DFT results

crystal	space group	functional	result
W2SeS2Cl	Pmm2	r²SCAN+rVV10	calculated density 8.26 g/cc; formation energy ΔEcp relative to the most competing phases 419 meV atom⁻¹; energy of cohesion 4.92 eV per atom; total density of states (TDOS) at EF 0.43 per eV per atom
C1 Li5 N3	P3m1, #156	r2SCAN	cell volume per atom 10 Å3/atom
MnZn2P2	Fdd2	r²SCAN+rVV10	calculated density 4.55 g/cc; formation energy ΔEcp relative to the most competing phases 88 meV atom⁻¹; energy of cohesion 3.06 eV per atom
Bi1 Eu1 O4	Fddd, #70	PBEsol	Hubbard-I promotion energy of an f electron into empty conduction states 5.4 eV